Calculated properties

DFT (LDA) run on triclinic La6Ge3I5 (P-1), neutral missing La atom (VLa) (next to 4 Ge and 2 I), 28-atom supercell finished: mean density of states in a window of roughly ±0.4 eV centred on E_F = 0.426 states/eV per atom